Calculated properties

We ran HSE06 hybrid DFT on Ga2GeSe4 in P21 and found that its theoretical band gap is 1.88 eV. We ran HSE06 hybrid DFT on H-LaBO3 in P21/m, #11 and found that its theoretical band gap is 6.28 eV. When NaLiMg4Al10Te20 in I-4 is calculated with HSE06 hybrid DFT, the theoretical band gap is 2.82 eV. We ran GW (G0W0@r2SCAN) on triclinic Li6Be2O5 in P-1, #2 and found that its theoretical band gap is 8.47 eV. We ran HSE06 hybrid DFT on delta-Ga2O3 and found that its theoretical band gap is 4.32 eV. In experiments on Ga2O3 (phase not stated), the band gap is 4.6 eV (probably optical gap). We ran r2SCANh on monoclinic Rb2LiCuGa2Al2S8 in C2/c, #15 and found that its theoretical band gap is 2.85 eV. When monoclinic Na3LiZr2O6 in C2/m, #12 is calculated with r2SCAN meta-GGA, the theoretical band gap is 4.99 eV. We ran HSE06 hybrid DFT on monoclinic KLi3Si4O10 in C2/m, #12 and found that its theoretical band gap is 6.18 eV.